[rev-vdW-DF2] cyclo-CCCH(O)CHCHCH_ads at the Mo(321) surface: shortest O-Mo distance (adsorbate O, surface Mo) = 2.07 angstrom, shortest C-Mo distance (adsorbate C, surface Mo) = 2.22 angstrom, adsorbate O–C bond length = 1.45 angstrom, length of the longest C-C bond within the adsorbed species = 1.56 angstrom
[rev-vdW-DF2] amorphous SiO2 with 4.1 OH per nm², band of the O-H stretch of OH bonded to Si (one mode per cell) at the reacting site after the step O-H* + O-MoCl4* → (O)2MoCl3* + HCl (earlier: MoCl5 binds at O-H and loses Cl as HCl), 1.5 nm² cell (remark: one small patch, and a learned potential made the glass; the product may have lower forms): average length of the stretching bonds = 0.970 angstrom
[ωB97M-V//ωB97X-D3(BJ)] gas-phase dissociative ionization e⁻ + SiMe2(SH) → SiMe2 + SH⁺ + 2 e⁻ (remark: not checked against measurements): thermochemical onset at 0 K = 13.13 eV
[r2SCAN on r2SCAN+rVV10 geometries] amorphous HfO2 with 6.7 OH groups/nm², surface Hf atom (bonded to 6 O, and to S of the adsorbate; 3.3 Å below the adsorbate-free surface's top heavy atom) beside intact adsorbed PhSH, surface coverage 0.84 nm⁻² (remark: one small patch, and a learned potential made the glass): initial-state Bader charge of Hf (no core hole) = 2.60 e, final-state partial charge on Hf from Bader analysis, including the charge of the core hole = 2.73 e
[rev-vdW-DF2] CHCCHCO on Si-terminated CoSi2(111): adsorption zero-point energy difference, adsorbed minus free state = 0.09 eV, q_ads (Bader) = -2.46 e, ΔWF on adsorption, 1.12 nm² per adsorbate = -0.07 eV, harmonic ν_max of the adsorbate = 3033 cm⁻¹
[r2SCAN+rVV10] Al0.75Sc0.25N in the sodium chloride structure with Mg occupying 2.08% of the cation positions and O occupying 2.08% of the anion positions, unstressed, disorder represented by a single Al35Sc12MgN47O quasirandom cell (remark: not checked against measurements): cell parameter a = 4.174 angstrom
[r2SCAN meta-GGA] interstitial oxygen in amorphous indium gallium zinc oxide (In:Ga:Zn = 3:1:1), at a site where it rests at charge 0 as a peroxide ion, with O bonded to In at 2.19 Å, In at 2.24 Å, and O bonded to Zn at 2.05 Å, In at 2.21 Å, In at 2.22 Å, Fermi level at the conduction band minimum, against ½O2 (remark: a learned potential made the glass; not checked against measurements, and a related check on crystals missed; a single hole may be bound too weakly; one site in one model): formation energy in charge state -1 = 0.46 eV
[HSE06 (relaxed in HSE06)] interstitial oxygen in amorphous indium gallium zinc oxide (In:Ga:Zn = 3:2:1), at a site where it rests at charge 0 as a peroxide ion, with O bonded to In at 2.13 Å, In at 2.27 Å, and O bonded to In at 2.23 Å, In at 2.25 Å, In at 2.34 Å, Fermi level at the conduction band minimum, against ½O2 (remark: a learned potential made the glass; not checked against measurements, and a related check on crystals missed; one site in one model): formation energy in charge state 0 = 1.13 eV, formation energy in charge state -1 = 0.43 eV, formation energy in charge state -2 = -0.93 eV
[PBEsol ΔSCF on r2SCAN+rVV10 geometries] H–Si(100)(2×1) with one Si–H bond per dimer atom, Cl atom (bonded to Si of the surface) of reacted ClF3 (split into Cl (on Si) and 3 × F (on Si)), surface coverage 0.85 nm⁻² (remark: not checked against measurements; other products may be lower): Cl 2p3/2 XPS peak shift in binding energy, referenced to Cl with 3 bonded F neighbours in ClF3 vapour = -8.79 eV
[r2SCAN + T-matrix and Boltzmann transport] zinc-blende GaAs (space group F-43m), F on As's site, charge +2, F relaxed off the site, no free-carrier scattering (remark: this method missed its lab check on dopants that give free carriers; the defect's scattering is probably a little low): 300 K lattice thermal conductivity at a defect density of 1E17 cm-3 = 42.5 W/(m·K), lattice thermal conductivity at room temperature for a defect concentration of 1 × 10¹⁸ cm⁻³ = 41.4 W/(m·K), k_L (300 K, defect conc. 1e19 cm⁻³) = 34.5 W/(m·K), lattice thermal conductivity at room temperature for a defect concentration of 1 × 10²⁰ cm⁻³ = 17.4 W/(m·K), phonon heat conductivity for 1 × 10²¹ defects per cubic centimeter at room temperature = 6.03 W/(m·K)
[RPBE//rev-vdW-DF2] the reaction Ir(C2H4)2* → Ir(C2H4)* + C2H4* on Ir(211) (remark: this method puts whole depositions too far uphill): reaction energy with each species adsorbed separately = -0.96 eV
[one-shot HSE06 on r2SCAN+rVV10 orbitals and geometries] a free-standing (-111) film of 5 cation layers cut from monoclinic (P21/c) Hf0.5Zr0.5O2, Hf and Zr in alternate planes, 2×1 cell, bare (remark: not checked against measurements): surface energy σ (mean of both faces) = 1.08 J m⁻², energy above the bulk monoclinic (P21/c) polymorph = 297.3 meV per cation
[RPBE on r2SCAN geometries] NbN (space group P-6m2), Co migration by the vacancy mechanism, on Nb's site, paired with a vacancy of Nb (remark: the same calculation in r2SCAN missed its lab check): Q at fixed vacancy concentration = 1.86 eV
[r2SCAN+SOC + Boltzmann transport with a constant mean free path] potarite (HgPd), r2SCAN-relaxed structure (remark: the same calculation in r2SCAN missed its lab check): apparent Hall density at T = 295 K based on the magnitude of the average R_H = 36.4 ×10²² cm⁻³, carrier Hall mobility normalised to a mean free path of 1 nm at 295 K = 0.134 cm2/V·s
[harmonic transition-state theory on rev-vdW-DF2] the reaction SiH3SiH2* → SiH3* + SiH2* on Ru(0001) (remark: this method missed its lab check on barriers; an adsorbate has partly split): log10 k_f(200 °C) in s⁻¹ = 9.6, log10 k_f(300 °C) in s⁻¹ = 10.1, log10 k_f(400 °C) in s⁻¹ = 10.5
[ωB97M-V/SMD//B3LYP-D4] intermediate in the aqueous cleavage of the B-F bond of [B(OH)F2-F]⁻ by water (helped by HF), 3 further explicit waters, etchant at 1 mol/L, dissociative path; at this point: with the bond broken and nothing in its place: Wiberg bond order between the central B and the leaving F = 0.09, IAO atomic charge at the B centre = 1.11 e, IAO-derived partial atomic charge on the F being displaced = -0.57 e
[HSE06 + transition-state theory with r2SCAN prefactors] O-vacancy defect in a-In-Ga-Zn-O of metal composition In:Ga:Zn = 3:1:2 (atomic), S3 (168-atom structural model) (remark: a learned potential made the glass; not checked against measurements; corrected for the glass's own relaxation): common logarithm of the defect's effective diffusion coefficient in cm² s⁻¹, 100 °C, E_F = E_C, trapping at charge 0 included = -20.4, common logarithm of the defect's effective diffusion coefficient in cm² s⁻¹, 200 °C, E_F = E_C, trapping at charge 0 included = -16.3, common logarithm of the defect's effective diffusion coefficient in cm² s⁻¹, 400 °C, E_F = E_C, trapping at charge 0 included = -11.8
[ωB97M-V/SMD//B3LYP-D4] first transition state in the aqueous oxidation of the Si-H bond of Si(OH)3-H by H2O2, 3 further explicit waters, etchant at 1 mol/L, multistep oxidation; at this point: Si-O forms and H transfer: Wiberg bond order between the central Si and the leaving H = 0.79, IAO atomic charge at the Si centre = 1.64 e, IAO-derived partial atomic charge on the H being displaced = -0.26 e, forming-bond Si–O Wiberg index = 0.38
[r2SCAN meta-GGA] vacant N site near the boundary between Al2O3 and Al0.25Ga0.75N(0001), 6.1 Å into the Al0.25Ga0.75N from interface 2, the N face, (000-1), of Al0.25Ga0.75N against Al2O3, total charge +2, reaction: H in the N vacancy → the vacancy + H on a nearby anion (remark: one path at one site in one model; the products have a lower arrangement; only H's modes are counted; not checked against measurements): change in forward barrier height due to zero-point energy, for hydrogen = 0.007 eV, zero-point vibrational energy (ZPVE) correction to the forward barrier height, deuterium case = 0.005 eV, zero-point contribution to the barrier of the back reaction with hydrogen = -0.152 eV, ZPE(transition state) − ZPE(final state) for deuterium = -0.108 eV, ZPE correction to the reaction energy (H) = 0.159 eV, ZPE correction to the reaction energy (D) = 0.112 eV
[r2SCAN ΔSCF] TiN(001)/monoclinic HfO2(010)/TiN(001) capacitor with excess oxygen (3.7 atoms/nm²), O atom (bonded to 2 Hf at 2.08 to 2.14 Å and 1 Ti at 2.08 Å; 2.5 Å from the defect's centre; 2.0 Å into the monoclinic HfO2(010) from the electrode's outer plane) at an O vacancy (2.0 Å into the monoclinic HfO2(010) from the electrode's outer plane) in a stack (remark: atoms' shifts narrowly missed their lab check; one small model of the interface; a lower structure may be missing; the shift's zero is unsure by a few tenths of an eV): O 1s binding energy minus its mean over atoms 3 to 5.5 Å from the metal in monoclinic HfO2(010) without the defect = -0.43 eV
[PBEsol ΔSCF on r2SCAN+rVV10 geometries] bare Cu(111), Cl atom (bonded to Sb) of intact adsorbed SbCl3, coverage 1.14 per nm² (remark: its lab check passed, but had no case like this; at best metastable, as a reacted form is lower; a charge-transfer final state, so the main line may lie higher): Cl 2p3/2 binding energy (referenced to the Fermi level, calibrated to one measured line) = 197.90 eV
[harmonic transition-state theory on RPBE//rev-vdW-DF2] CHOH(ads) → CH(ads) + OH(ads) on NiSi2(111) with Si termination: log10 k_f(200 °C) in s⁻¹ = 4.7, log10 k_f(300 °C) in s⁻¹ = 6.1, log10 k_f(400 °C) in s⁻¹ = 7.0, log10 k_b (s⁻¹ per site, unit coverages) at 300 °C = -5.4
[RPBE//r2SCAN+rVV10] clean TiN(100), etch step *NH + HF(g) → F (on 1 Ti) + *NH-H (HF splitting its H-F bond; once the site has reacted with 1 HF), surface area of 1.16 nm² per cell (remark: not checked against measurements; a barrierless path may exist; a higher saddle may lie on the way): energy barrier from the adsorbed state = 0.82 eV, TS energy relative to separated reactants = 0.19 eV, transition-state energy relative to the final state, E_TS − E_FS = 0.48 eV
[DFT (PBEsol)] TiAl (titanium aluminide) (space group P4/mmm), L10 structure, in tension along [001], other stresses relaxed (remark: the same calculation in r2SCAN missed its lab check; in r2SCAN an instability sets in before the peak): ideal tensile strength σ_ideal at the first Cauchy stress maximum = 29.8 GPa
[r2SCAN+rVV10] non-crystalline Al2SiO5, one H2O molecule, static, min.-energy site, 1 cell, d(center–nearest atom) = 1.87 Å in pristine glass, min. contact d(H···O) = 1.39 Å (remark: a learned potential made the glass; for the intact gas, which may also react with the glass): 7th largest harmonic wavenumber of the guest species with the host immobilized = 690 cm⁻¹, 8th largest harmonic wavenumber of the guest species with the host immobilized = 410 cm⁻¹, 9th largest harmonic wavenumber of the guest species with the host immobilized = 270 cm⁻¹
[HSE06 on r2SCAN geometries] a-InGaZnO4 (low density, 5.24 g/cc), Zn atom (bonded to 4 O; 3.38 Å from the defect) at interstitial H (charge -1; as a hydroxyl; nearest metals In at 2.4 Å, In at 2.5 Å, Zn at 2.6 Å, Zn at 2.8 Å and Ga at 3.1 Å) (remark: such values missed their lab check; a learned potential made the glass; metals trap two of the electrons, and in HSE06 such forms are almost never as stable as charge +1; includes a lasting rearrangement of the glass): C_Q (e²qQ/h) of ⁶⁷Zn = 32.4 MHz
[r2SCAN+rVV10] bare AlN(10-10), band of the antisymmetric C-H stretch of CH3 bonded to Si (the lower in wavenumber of 2 such; 2 modes per cell) at the reacting site after the step SiMe3(NMe2) → SiMe3* + NMe2*, in-plane cell area of 0.9 nm² (remark: the product may have lower forms): average length of the stretching bonds = 1.094 angstrom, Cartesian interatomic force constant along the bond = 30.0 eV/Å²
[r2SCAN meta-GGA] amorphous In-Ga-Zn oxide (In:Ga:Zn = 2:1:1), Zn atom (neighbours O at 1.90, 1.98 and 1.99 Å; H at 1.80 Å; nearest metal Zn at 2.70 Å; 1.8 Å from the defect) at an O vacancy holding one H (charge 0; as H on metal; the missing O was bonded to 1 In, 1 Ga and 1 Zn; nearest metals Zn at 2.0 Å, Ga at 2.2 Å, In at 2.2 Å, Ga at 3.0 Å and Zn at 3.5 Å) (remark: a learned potential made the glass; the structure isn't a minimum in HSE06; it may ionize in a larger cell; this form is never the stable one in HSE06): spin-up minus spin-down s-electron count in the atomic PAW sphere = 0.007 electrons, n_p↑ − n_p↓ within the atomic PAW sphere = 0.014 electrons, d-projected spin population within the atomic PAW sphere = 0.005 electrons
[ωB97X-D3(BJ)] gaseous SeCl(NEtMe)⁺, doublet, cation of: chloro(ethylmethylamido)selenium (remark: the ion is at best metastable): energy of zero-point vibrations = 3.068 eV
[ωB97M-V//ωB97X-D3(BJ)] gaseous CF3CF2CFOCFCF2 (remark: not checked against measurements): EA (adiabatic) = 2.46 eV
[binary-encounter-Bethe (BEB) theory on Hartree-Fock orbitals with an ωB97M-V threshold] gaseous Al(vinyl)Cl, name: chloro(vinyl)aluminium (remark: not checked against measurements): total ionization cross section at an incident electron energy of 8 eV = 0.0486 Å², total ionization cross section at an incident electron energy of 10 eV = 0.426 Å², total ionization cross section at an incident electron energy of 12 eV = 0.958 Å², total ionization cross section at an incident electron energy of 15 eV = 2.47 Å², total ionization cross section at an incident electron energy of 20 eV = 5.13 Å², total ionization cross section at an incident electron energy of 30 eV = 8.54 Å²
[ωB97M-V//ωB97X-D3(BJ)] gas-phase conversion of ZrCl4 to Zr(SiH3)Cl3 via silylation by SiH4 with release of HCl (remark: not checked against measurements; the saddle lies below the separated products): enthalpy of activation at 298 K (singlet pathway, from separated reactants) = 198.4 kJ/mol